Relaxed structures from a DFT study of Nb at the coincidence interface of Ru(0001) with bcc Ta(110)

They can include metastable forms and reference structures, such as a clean host or a free molecule. Learned potentials proposed many of the starting structures, and made any amorphous part.

A periodic cell (NbRu83Ta40), relaxed in r2SCAN with the first 22 atoms held:
124
Lattice="-4.0563 7.0257 0 -6.7605 -7.0257 0 -0.5443 -0.341 24.4468" pbc="T T T"
Ta -5.84 -5.061 20.402
Ta -8.843 -3.606 20.443
Ta -6.482 -2.196 20.449
Ta -9.472 -0.865 20.43
Ta -4.063 -0.865 20.43
Ta -7.08 0.648 20.432
Ta -1.671 0.648 20.432
Ta -4.488 1.965 20.402
Ta -7.491 3.42 20.443
Ta -5.131 4.83 20.449
Ru -6.695 -4.581 22.696
Ru -5.197 -2.349 22.712
Ru -7.977 -2.241 22.729
Ru -2.569 -2.241 22.729
Ru -9.255 0.135 22.736
Ru -3.846 0.135 22.736
Ru -7.994 2.344 22.735
Ru -2.585 2.344 22.735
Ru -5.344 2.445 22.696
Ru -3.846 4.677 22.712
Ru -6.494 -0.021 22.759
Ru -1.085 -0.021 22.759
Ru -6.038 -5.843 0.425
Ru -7.421 -3.503 0.421
Ru -4.709 -3.525 0.411
Ru -8.754 -1.157 0.427
Ru -6.036 -1.189 0.423
Ru -3.346 -1.155 0.419
Ru -7.368 1.161 0.441
Ru -4.686 1.183 0.427
Ru -1.961 1.163 0.444
Ru -6.068 3.524 0.419
Ru -3.357 3.501 0.414
Ru -4.683 5.838 0.424
Ru -6.046 -4.284 2.524
Ru -7.395 -1.95 2.528
Ru -4.68 -1.959 2.521
Ru -1.988 -1.951 2.522
Ru -8.741 0.391 2.531
Ru -6.032 0.383 2.534
Ru -3.331 0.392 2.531
Ru -0.623 0.383 2.538
Ru -7.396 2.734 2.523
Ru -4.697 2.738 2.528
Ru -1.988 2.732 2.531
Ru -3.331 5.069 2.527
Ru -6.044 -5.851 4.655
Ru -7.395 -3.524 4.662
Ru -4.687 -3.513 4.677
Ru -8.742 -1.173 4.689
Ru -6.028 -1.165 4.658
Ru -3.333 -1.173 4.671
Ru -7.38 1.173 4.657
Ru -4.686 1.17 4.67
Ru -1.98 1.172 4.677
Ru -6.037 3.513 4.675
Ru -3.331 3.505 4.665
Ru -4.687 5.861 4.66
Ru -6.034 -4.297 6.819
Ru -7.362 -1.961 6.795
Ru -1.964 -1.955 6.81
Ru -4.675 -1.949 6.815
Ru -8.74 0.403 6.791
Ru -6.045 0.39 6.816
Ru -3.332 0.385 6.814
Ru -0.623 0.391 6.819
Ru -7.385 2.74 6.82
Ru -4.678 2.729 6.817
Ru -1.977 2.749 6.835
Ru -3.341 5.068 6.799
Ru -6.046 -5.855 8.926
Ru -7.372 -3.539 8.95
Ru -4.689 -3.499 8.929
Ru -3.286 -1.19 8.908
Ru -5.994 -1.149 8.931
Ru -7.387 1.194 8.921
Ru -4.689 1.163 8.921
Ru -1.996 1.182 8.929
Ru -6.022 3.508 8.931
Ru -3.343 3.51 8.934
Ru -4.7 5.865 8.927
Nb -8.694 -1.185 8.957
Ru -6.096 0.465 11.043
Ru -5.983 -4.371 11.076
Ru -10.027 -1.906 11.118
Ru -4.6 -1.891 11.06
Ru -8.757 0.319 11.125
Ru -3.361 0.332 11.06
Ru -0.676 0.467 11.058
Ru -4.64 2.655 11.087
Ru -7.423 2.776 11.086
Ru -2.012 2.784 11.088
Ru -5.893 4.991 11.098
Ru -7.181 -2.05 11.175
Ta -7.422 -4.332 13.358
Ta -5.038 -2.949 13.361
Ta -8.088 -1.475 13.399
Ta -2.655 -1.486 13.384
Ta -10.892 -0.168 13.398
Ta -5.476 -0.169 13.372
Ta -8.478 1.34 13.387
Ta -3.046 1.315 13.375
Ta -6.075 2.692 13.356
Ta -3.695 4.055 13.374
Ta -5.942 -5.008 15.736
Ta -8.898 -3.628 15.73
Ta -9.466 -0.805 15.746
Ta -4.056 -0.808 15.729
Ta -7.003 0.584 15.738
Ta -1.598 0.584 15.748
Ta -4.585 2.014 15.726
Ta -7.55 3.395 15.729
Ta -6.492 -2.212 15.754
Ta -5.144 4.812 15.752
Ta -7.398 -4.326 18.056
Ta -4.992 -2.908 18.073
Ta -7.955 -1.527 18.076
Ta -2.548 -1.528 18.074
Ta -10.949 -0.099 18.075
Ta -5.538 -0.1 18.069
Ta -8.492 1.301 18.074
Ta -3.086 1.3 18.072
Ta -6.044 2.698 18.052
Ta -3.64 4.118 18.075

A periodic cell (NbRu83Ta40), relaxed in r2SCAN with the first 22 atoms held:
124
Lattice="-4.0563 7.0257 0 -6.7605 -7.0257 0 -0.5443 -0.341 24.4468" pbc="T T T"
Ta -5.84 -5.061 20.402
Ta -8.843 -3.606 20.443
Ta -6.482 -2.196 20.449
Ta -9.472 -0.865 20.43
Ta -4.063 -0.865 20.43
Ta -7.08 0.648 20.432
Ta -1.671 0.648 20.432
Ta -4.488 1.965 20.402
Ta -7.491 3.42 20.443
Ta -5.131 4.83 20.449
Ru -6.695 -4.581 22.696
Ru -5.197 -2.349 22.712
Ru -7.977 -2.241 22.729
Ru -2.569 -2.241 22.729
Ru -9.255 0.135 22.736
Ru -3.846 0.135 22.736
Ru -7.994 2.344 22.735
Ru -2.585 2.344 22.735
Ru -5.344 2.445 22.696
Ru -3.846 4.677 22.712
Ru -6.494 -0.021 22.759
Ru -1.085 -0.021 22.759
Ru -6.041 -5.84 0.424
Ru -7.425 -3.499 0.419
Ru -4.712 -3.522 0.414
Ru -8.757 -1.153 0.417
Ru -6.04 -1.187 0.426
Ru -3.349 -1.153 0.42
Ru -7.372 1.164 0.441
Ru -4.688 1.185 0.425
Ru -1.965 1.164 0.442
Ru -6.072 3.528 0.42
Ru -3.36 3.504 0.42
Ru -4.689 5.839 0.425
Ru -6.052 -4.282 2.526
Ru -4.688 -1.954 2.526
Ru -7.401 -1.948 2.528
Ru -1.993 -1.947 2.53
Ru -8.745 0.397 2.525
Ru -6.039 0.385 2.531
Ru -3.338 0.395 2.534
Ru -0.629 0.387 2.528
Ru -7.406 2.733 2.524
Ru -4.702 2.744 2.532
Ru -1.995 2.734 2.529
Ru -3.337 5.071 2.526
Ru -6.046 -5.849 4.667
Ru -7.396 -3.504 4.664
Ru -4.697 -3.509 4.676
Ru -8.744 -1.165 4.659
Ru -6.046 -1.169 4.672
Ru -3.342 -1.168 4.677
Ru -7.399 1.175 4.67
Ru -4.692 1.169 4.657
Ru -1.995 1.167 4.662
Ru -6.053 3.521 4.665
Ru -3.345 3.516 4.693
Ru -4.699 5.86 4.659
Ru -6.043 -4.29 6.815
Ru -7.394 -1.958 6.816
Ru -1.971 -1.959 6.82
Ru -4.69 -1.947 6.819
Ru -8.752 0.394 6.813
Ru -6.055 0.397 6.81
Ru -3.342 0.401 6.822
Ru -0.645 0.4 6.808
Ru -7.399 2.745 6.819
Ru -4.707 2.727 6.8
Ru -1.98 2.736 6.802
Ru -3.335 5.093 6.801
Ru -6.061 -5.855 8.923
Ru -7.371 -3.505 8.93
Ru -4.701 -3.495 8.931
Ru -8.698 -1.164 8.912
Ru -6.046 -1.161 8.923
Ru -3.307 -1.178 8.91
Ru -4.714 1.144 8.928
Ru -7.423 1.196 8.925
Ru -2.01 1.171 8.929
Ru -6.072 3.507 8.939
Ru -4.704 5.889 8.929
Nb -3.358 3.531 8.991
Ru -6.016 -4.35 11.079
Ru -7.275 -2.013 11.078
Ru -4.647 -1.876 11.061
Ru -10.053 -1.822 11.112
Ru -8.796 0.361 11.059
Ru -3.389 0.351 11.064
Ru -6.138 0.459 11.052
Ru -0.718 0.481 11.075
Ru -4.687 2.649 11.143
Ru -7.437 2.796 11.096
Ru -5.903 5.001 11.08
Ru -2.01 2.812 11.153
Ta -7.403 -4.321 13.373
Ta -5.001 -2.958 13.359
Ta -8.042 -1.481 13.388
Ta -2.636 -1.469 13.374
Ta -10.858 -0.164 13.394
Ta -5.454 -0.158 13.377
Ta -8.447 1.324 13.374
Ta -3.035 1.311 13.391
Ta -6.068 2.708 13.373
Ta -3.654 4.046 13.367
Ta -5.924 -5.014 15.734
Ta -8.885 -3.632 15.74
Ta -6.478 -2.215 15.742
Ta -9.443 -0.812 15.734
Ta -4.042 -0.804 15.729
Ta -6.989 0.586 15.743
Ta -1.578 0.581 15.75
Ta -4.576 2.018 15.737
Ta -7.54 3.4 15.735
Ta -5.127 4.812 15.745
Ta -7.39 -4.329 18.058
Ta -4.986 -2.906 18.071
Ta -7.946 -1.528 18.073
Ta -2.54 -1.527 18.073
Ta -10.939 -0.103 18.072
Ta -5.53 -0.098 18.07
Ta -8.487 1.301 18.072
Ta -3.078 1.301 18.075
Ta -6.041 2.7 18.055
Ta -3.634 4.118 18.075

A periodic cell (NbRu83Ta40), relaxed in r2SCAN with the first 22 atoms held:
124
Lattice="-4.0563 7.0257 0 -6.7605 -7.0257 0 -0.5443 -0.341 24.4468" pbc="T T T"
Ta -5.84 -5.061 20.402
Ta -8.843 -3.606 20.443
Ta -6.482 -2.196 20.449
Ta -9.472 -0.865 20.43
Ta -4.063 -0.865 20.43
Ta -7.08 0.648 20.432
Ta -1.671 0.648 20.432
Ta -4.488 1.965 20.402
Ta -7.491 3.42 20.443
Ta -5.131 4.83 20.449
Ru -6.695 -4.581 22.696
Ru -5.197 -2.349 22.712
Ru -7.977 -2.241 22.729
Ru -2.569 -2.241 22.729
Ru -9.255 0.135 22.736
Ru -3.846 0.135 22.736
Ru -7.994 2.344 22.735
Ru -2.585 2.344 22.735
Ru -5.344 2.445 22.696
Ru -3.846 4.677 22.712
Ru -6.494 -0.021 22.759
Ru -1.085 -0.021 22.759
Ru -6.042 -5.846 0.426
Ru -7.424 -3.505 0.428
Ru -4.712 -3.527 0.412
Ru -8.759 -1.159 0.419
Ru -6.039 -1.193 0.422
Ru -3.35 -1.159 0.419
Ru -7.372 1.159 0.439
Ru -4.688 1.181 0.425
Ru -1.963 1.159 0.443
Ru -6.072 3.522 0.421
Ru -3.36 3.499 0.413
Ru -4.687 5.834 0.425
Ru -6.055 -4.291 2.532
Ru -7.4 -1.956 2.527
Ru -4.69 -1.963 2.526
Ru -1.992 -1.955 2.527
Ru -8.745 0.387 2.524
Ru -6.038 0.38 2.527
Ru -3.339 0.384 2.527
Ru -0.63 0.378 2.536
Ru -7.401 2.724 2.524
Ru -4.705 2.735 2.526
Ru -1.994 2.726 2.53
Ru -3.337 5.062 2.527
Ru -6.051 -5.869 4.655
Ru -7.4 -3.525 4.692
Ru -4.692 -3.515 4.667
Ru -8.76 -1.18 4.659
Ru -6.035 -1.176 4.658
Ru -3.345 -1.184 4.672
Ru -7.398 1.161 4.67
Ru -4.695 1.166 4.666
Ru -1.989 1.154 4.66
Ru -6.048 3.502 4.676
Ru -3.351 3.511 4.663
Ru -4.691 5.847 4.677
Ru -6.03 -4.314 6.798
Ru -7.388 -1.955 6.794
Ru -4.696 -1.97 6.822
Ru -1.982 -1.97 6.813
Ru -8.755 0.373 6.809
Ru -6.051 0.385 6.811
Ru -3.346 0.373 6.812
Ru -0.645 0.393 6.821
Ru -7.402 2.725 6.819
Ru -4.692 2.72 6.816
Ru -2.007 2.715 6.803
Ru -3.328 5.06 6.825
Ru -6.05 -5.9 8.932
Ru -4.679 -3.5 8.94
Ru -8.727 -1.189 8.906
Ru -6.021 -1.165 8.929
Ru -3.316 -1.202 8.906
Ru -2.023 1.144 8.928
Ru -7.427 1.163 8.923
Ru -4.703 1.154 8.925
Ru -6.045 3.482 8.932
Ru -3.385 3.512 8.932
Ru -4.686 5.85 8.926
Nb -7.405 -3.544 8.981
Ru -5.968 -4.409 11.146
Ru -7.263 -2.053 11.149
Ru -10.041 -1.909 11.062
Ru -4.646 -1.912 11.071
Ru -8.784 0.304 11.071
Ru -3.393 0.313 11.066
Ru -6.125 0.449 11.052
Ru -0.723 0.451 11.057
Ru -4.676 2.641 11.085
Ru -2.07 2.736 11.132
Ru -7.428 2.759 11.08
Ru -5.916 4.983 11.081
Ta -7.395 -4.284 13.354
Ta -4.996 -2.916 13.384
Ta -8.032 -1.431 13.401
Ta -2.618 -1.444 13.38
Ta -10.844 -0.133 13.379
Ta -5.438 -0.129 13.384
Ta -8.437 1.363 13.377
Ta -3.028 1.351 13.373
Ta -6.043 2.733 13.359
Ta -3.648 4.1 13.369
Ta -5.917 -4.984 15.737
Ta -8.878 -3.598 15.728
Ta -9.448 -0.777 15.745
Ta -4.029 -0.782 15.73
Ta -6.983 0.61 15.742
Ta -1.572 0.61 15.742
Ta -4.564 2.041 15.735
Ta -7.523 3.419 15.732
Ta -5.117 4.838 15.745
Ta -6.469 -2.185 15.755
Ta -7.387 -4.312 18.054
Ta -4.979 -2.894 18.075
Ta -7.945 -1.513 18.076
Ta -2.534 -1.514 18.072
Ta -10.936 -0.084 18.071
Ta -5.525 -0.086 18.07
Ta -8.48 1.314 18.074
Ta -3.073 1.315 18.074
Ta -6.034 2.711 18.054
Ta -3.63 4.132 18.073

A periodic cell (NbRu83Ta40), relaxed in r2SCAN with the first 22 atoms held:
124
Lattice="-4.0563 7.0257 0 -6.7605 -7.0257 0 -0.5443 -0.341 24.4468" pbc="T T T"
Ta -5.84 -5.061 20.402
Ta -8.843 -3.606 20.443
Ta -6.482 -2.196 20.449
Ta -9.472 -0.865 20.43
Ta -4.063 -0.865 20.43
Ta -7.08 0.648 20.432
Ta -1.671 0.648 20.432
Ta -4.488 1.965 20.402
Ta -7.491 3.42 20.443
Ta -5.131 4.83 20.449
Ru -6.695 -4.581 22.696
Ru -5.197 -2.349 22.712
Ru -7.977 -2.241 22.729
Ru -2.569 -2.241 22.729
Ru -9.255 0.135 22.736
Ru -3.846 0.135 22.736
Ru -7.994 2.344 22.735
Ru -2.585 2.344 22.735
Ru -5.344 2.445 22.696
Ru -3.846 4.677 22.712
Ru -6.494 -0.021 22.759
Ru -1.085 -0.021 22.759
Ru -6.051 -5.842 0.424
Ru -7.434 -3.502 0.42
Ru -4.722 -3.526 0.413
Ru -8.768 -1.156 0.416
Ru -6.05 -1.19 0.423
Ru -3.359 -1.156 0.42
Ru -7.383 1.162 0.443
Ru -4.699 1.183 0.426
Ru -1.976 1.162 0.45
Ru -6.082 3.524 0.421
Ru -3.371 3.501 0.412
Ru -4.7 5.836 0.424
Ru -6.072 -4.287 2.532
Ru -4.708 -1.962 2.523
Ru -2.011 -1.952 2.529
Ru -7.419 -1.949 2.521
Ru -8.762 0.389 2.525
Ru -6.058 0.381 2.53
Ru -3.355 0.39 2.533
Ru -0.649 0.381 2.535
Ru -7.421 2.729 2.529
Ru -4.72 2.738 2.533
Ru -2.013 2.729 2.53
Ru -3.353 5.067 2.519
Ru -6.067 -5.851 4.654
Ru -7.417 -3.515 4.667
Ru -4.724 -3.518 4.676
Ru -8.776 -1.176 4.673
Ru -6.07 -1.174 4.671
Ru -3.365 -1.184 4.662
Ru -7.425 1.166 4.67
Ru -4.725 1.175 4.657
Ru -2.017 1.166 4.687
Ru -6.072 3.508 4.681
Ru -3.378 3.511 4.665
Ru -4.722 5.844 4.659
Ru -6.084 -4.308 6.825
Ru -7.421 -1.96 6.812
Ru -4.724 -1.958 6.814
Ru -2.013 -1.955 6.82
Ru -8.786 0.384 6.813
Ru -6.086 0.396 6.808
Ru -3.39 0.375 6.796
Ru -0.663 0.387 6.793
Ru -7.435 2.729 6.822
Ru -4.715 2.72 6.826
Ru -2.025 2.744 6.799
Ru -3.372 5.069 6.815
Ru -6.074 -5.859 8.928
Ru -7.414 -3.521 8.938
Ru -4.747 -3.509 8.928
Ru -8.766 -1.186 8.906
Ru -6.075 -1.158 8.916
Ru -3.359 -1.214 8.912
Ru -7.465 1.171 8.929
Ru -4.774 1.157 8.934
Ru -6.077 3.491 8.928
Ru -3.403 3.535 8.942
Ru -4.723 5.847 8.922
Nb -2.051 1.178 8.986
Ru -5.983 5.004 11.048
Ru -6.069 -4.369 11.088
Ru -7.317 -2.014 11.057
Ru -4.71 -1.895 11.059
Ru -8.851 0.33 11.071
Ru -3.49 0.296 11.117
Ru -6.188 0.463 11.09
Ru -4.696 2.656 11.083
Ru -7.484 2.773 11.074
Ru -2.067 2.83 11.146
Ru -3.349 5.152 11.074
Ru -0.798 0.46 11.157
Ta -6.035 2.743 13.346
Ta -7.363 -4.288 13.38
Ta -4.963 -2.941 13.363
Ta -8.01 -1.447 13.38
Ta -2.584 -1.437 13.383
Ta -10.813 -0.129 13.408
Ta -5.414 -0.129 13.389
Ta -8.401 1.341 13.366
Ta -2.977 1.348 13.374
Ta -3.624 4.082 13.376
Ta -5.895 -4.997 15.734
Ta -8.86 -3.611 15.734
Ta -6.446 -2.194 15.737
Ta -9.405 -0.796 15.749
Ta -4.008 -0.786 15.726
Ta -6.957 0.603 15.745
Ta -4.551 2.038 15.73
Ta -7.51 3.418 15.727
Ta -5.096 4.834 15.739
Ta -1.549 0.6 15.76
Ta -7.377 -4.319 18.056
Ta -4.97 -2.897 18.071
Ta -7.928 -1.52 18.073
Ta -2.523 -1.516 18.07
Ta -10.921 -0.091 18.077
Ta -5.515 -0.089 18.067
Ta -8.469 1.312 18.074
Ta -3.065 1.311 18.077
Ta -6.027 2.71 18.053
Ta -3.619 4.126 18.073

A periodic cell (NbRu83Ta40), relaxed in r2SCAN with the first 22 atoms held:
124
Lattice="-4.0563 7.0257 0 -6.7605 -7.0257 0 -0.5443 -0.341 24.4468" pbc="T T T"
Ta -5.84 -5.061 20.402
Ta -8.843 -3.606 20.443
Ta -6.482 -2.196 20.449
Ta -9.472 -0.865 20.43
Ta -4.063 -0.865 20.43
Ta -7.08 0.648 20.432
Ta -1.671 0.648 20.432
Ta -4.488 1.965 20.402
Ta -7.491 3.42 20.443
Ta -5.131 4.83 20.449
Ru -6.695 -4.581 22.696
Ru -5.197 -2.349 22.712
Ru -7.977 -2.241 22.729
Ru -2.569 -2.241 22.729
Ru -9.255 0.135 22.736
Ru -3.846 0.135 22.736
Ru -7.994 2.344 22.735
Ru -2.585 2.344 22.735
Ru -5.344 2.445 22.696
Ru -3.846 4.677 22.712
Ru -6.494 -0.021 22.759
Ru -1.085 -0.021 22.759
Ru -6.045 -5.844 0.427
Ru -7.428 -3.504 0.421
Ru -4.717 -3.526 0.414
Ru -8.763 -1.158 0.417
Ru -6.045 -1.191 0.425
Ru -3.355 -1.158 0.419
Ru -7.377 1.161 0.443
Ru -4.694 1.181 0.432
Ru -1.969 1.16 0.442
Ru -6.078 3.522 0.42
Ru -3.365 3.499 0.412
Ru -4.692 5.834 0.422
Ru -6.062 -4.288 2.532
Ru -7.411 -1.956 2.524
Ru -4.697 -1.961 2.527
Ru -2 -1.953 2.52
Ru -8.756 0.386 2.526
Ru -6.045 0.381 2.536
Ru -3.347 0.388 2.531
Ru -0.635 0.378 2.529
Ru -7.411 2.727 2.529
Ru -4.71 2.736 2.532
Ru -2.003 2.728 2.527
Ru -3.344 5.067 2.52
Ru -6.059 -5.86 4.666
Ru -7.414 -3.523 4.677
Ru -4.707 -3.518 4.68
Ru -8.764 -1.177 4.672
Ru -6.055 -1.186 4.662
Ru -3.36 -1.187 4.66
Ru -7.418 1.172 4.659
Ru -4.707 1.167 4.683
Ru -1.997 1.17 4.658
Ru -6.068 3.506 4.668
Ru -3.348 3.51 4.663
Ru -4.704 5.848 4.671
Ru -6.059 -4.304 6.821
Ru -7.405 -1.967 6.809
Ru -1.998 -1.967 6.809
Ru -4.705 -1.95 6.825
Ru -8.766 0.383 6.811
Ru -6.083 0.379 6.794
Ru -3.346 0.375 6.792
Ru -0.66 0.388 6.808
Ru -7.41 2.723 6.828
Ru -4.706 2.735 6.802
Ru -2.015 2.721 6.824
Ru -3.351 5.069 6.815
Ru -6.075 -5.88 8.922
Ru -7.419 -3.542 8.924
Ru -4.718 -3.506 8.932
Ru -8.734 -1.187 8.902
Ru -6.068 -1.192 8.932
Ru -3.324 -1.21 8.916
Ru -7.469 1.173 8.939
Ru -2.009 1.18 8.926
Ru -6.072 3.503 8.935
Ru -3.35 3.528 8.935
Ru -4.709 5.853 8.923
Nb -4.727 1.148 8.968
Ru -6.027 -4.372 11.072
Ru -7.306 -2.056 11.062
Ru -4.675 -1.88 11.07
Ru -8.83 0.32 11.061
Ru -3.382 0.308 11.119
Ru -0.736 0.451 11.075
Ru -4.666 2.664 11.142
Ru -7.447 2.768 11.076
Ru -2.059 2.755 11.079
Ru -5.939 4.996 11.076
Ru -3.317 5.136 11.064
Ru -6.215 0.421 11.157
Ta -7.383 -4.285 13.347
Ta -4.982 -2.941 13.359
Ta -8.004 -1.434 13.368
Ta -2.604 -1.442 13.392
Ta -10.83 -0.135 13.387
Ta -5.388 -0.114 13.415
Ta -8.416 1.347 13.37
Ta -2.991 1.361 13.4
Ta -6.045 2.737 13.376
Ta -3.631 4.092 13.37
Ta -5.906 -4.988 15.728
Ta -8.867 -3.609 15.724
Ta -6.458 -2.191 15.734
Ta -9.422 -0.788 15.727
Ta -4.013 -0.786 15.743
Ta -6.971 0.609 15.749
Ta -4.554 2.038 15.746
Ta -7.519 3.419 15.732
Ta -5.105 4.835 15.748
Ta -1.553 0.603 15.754
Ta -7.381 -4.316 18.051
Ta -4.977 -2.897 18.071
Ta -7.936 -1.516 18.069
Ta -2.527 -1.517 18.078
Ta -10.926 -0.088 18.069
Ta -5.52 -0.088 18.073
Ta -8.477 1.313 18.073
Ta -3.066 1.313 18.079
Ta -6.031 2.709 18.058
Ta -3.623 4.129 18.073

A periodic cell (NbRu83Ta40), relaxed in r2SCAN with the first 22 atoms held:
124
Lattice="-4.0563 7.0257 0 -6.7605 -7.0257 0 -0.5443 -0.341 24.4468" pbc="T T T"
Ta -5.84 -5.061 20.402
Ta -8.843 -3.606 20.443
Ta -6.482 -2.196 20.449
Ta -9.472 -0.865 20.43
Ta -4.063 -0.865 20.43
Ta -7.08 0.648 20.432
Ta -1.671 0.648 20.432
Ta -4.488 1.965 20.402
Ta -7.491 3.42 20.443
Ta -5.131 4.83 20.449
Ru -6.695 -4.581 22.696
Ru -5.197 -2.349 22.712
Ru -7.977 -2.241 22.729
Ru -2.569 -2.241 22.729
Ru -9.255 0.135 22.736
Ru -3.846 0.135 22.736
Ru -7.994 2.344 22.735
Ru -2.585 2.344 22.735
Ru -5.344 2.445 22.696
Ru -3.846 4.677 22.712
Ru -6.494 -0.021 22.759
Ru -1.085 -0.021 22.759
Ru -6.037 -5.839 0.427
Ru -7.42 -3.498 0.42
Ru -4.71 -3.52 0.414
Ru -8.755 -1.151 0.418
Ru -6.037 -1.185 0.432
Ru -3.347 -1.15 0.417
Ru -7.37 1.166 0.442
Ru -4.686 1.188 0.426
Ru -1.961 1.167 0.443
Ru -6.069 3.528 0.417
Ru -3.356 3.505 0.411
Ru -4.685 5.841 0.424
Ru -6.048 -4.278 2.532
Ru -4.683 -1.951 2.526
Ru -7.394 -1.944 2.528
Ru -1.984 -1.944 2.522
Ru -8.739 0.397 2.531
Ru -6.032 0.389 2.534
Ru -3.331 0.397 2.53
Ru -0.623 0.39 2.532
Ru -7.395 2.739 2.523
Ru -1.99 2.736 2.526
Ru -4.694 2.75 2.526
Ru -3.334 5.074 2.52
Ru -6.035 -5.843 4.672
Ru -7.386 -3.514 4.663
Ru -4.691 -3.512 4.667
Ru -8.746 -1.157 4.661
Ru -6.034 -1.163 4.686
Ru -3.327 -1.157 4.66
Ru -7.398 1.181 4.656
Ru -4.675 1.184 4.655
Ru -1.982 1.177 4.671
Ru -6.037 3.521 4.675
Ru -3.334 3.523 4.676
Ru -4.682 5.863 4.671
Ru -6.029 -4.274 6.829
Ru -7.39 -1.953 6.794
Ru -4.662 -1.943 6.799
Ru -1.966 -1.945 6.81
Ru -8.73 0.393 6.82
Ru -6.037 0.421 6.788
Ru -3.334 0.393 6.816
Ru -0.632 0.408 6.812
Ru -7.387 2.747 6.819
Ru -4.676 2.744 6.819
Ru -1.978 2.744 6.82
Ru -3.322 5.089 6.813
Ru -6.033 -5.847 8.923
Ru -7.391 -3.527 8.939
Ru -4.678 -3.495 8.93
Ru -8.727 -1.169 8.907
Ru -3.26 -1.158 8.917
Ru -7.419 1.207 8.934
Ru -4.665 1.189 8.927
Ru -2.005 1.19 8.931
Ru -6.031 3.521 8.933
Ru -3.327 3.551 8.925
Ru -4.668 5.875 8.922
Nb -6.027 -1.139 8.961
Ru -0.677 0.499 11.049
Ru -5.989 -4.329 11.069
Ru -7.258 -2.004 11.145
Ru -10.031 -1.872 11.075
Ru -4.614 -1.875 11.123
Ru -8.77 0.343 11.063
Ru -3.375 0.345 11.073
Ru -6.09 0.552 11.125
Ru -4.634 2.709 11.06
Ru -7.426 2.802 11.083
Ru -2.023 2.786 11.082
Ru -5.892 5.023 11.101
Ta -6.066 2.682 13.349
Ta -7.426 -4.347 13.357
Ta -5.022 -3.003 13.379
Ta -8.079 -1.495 13.408
Ta -2.663 -1.498 13.394
Ta -10.898 -0.185 13.375
Ta -5.486 -0.223 13.398
Ta -8.462 1.295 13.379
Ta -3.065 1.305 13.374
Ta -3.679 4.046 13.358
Ta -5.941 -5.022 15.727
Ta -8.905 -3.642 15.729
Ta -9.473 -0.817 15.741
Ta -4.051 -0.826 15.742
Ta -7.009 0.564 15.745
Ta -1.599 0.573 15.738
Ta -4.59 1.997 15.722
Ta -7.541 3.377 15.737
Ta -5.143 4.798 15.745
Ta -6.493 -2.231 15.755
Ta -7.4 -4.334 18.053
Ta -4.992 -2.916 18.077
Ta -7.958 -1.534 18.076
Ta -2.545 -1.537 18.075
Ta -10.949 -0.105 18.07
Ta -5.539 -0.109 18.072
Ta -8.496 1.294 18.072
Ta -3.086 1.293 18.069
Ta -6.046 2.688 18.054
Ta -3.643 4.111 18.071
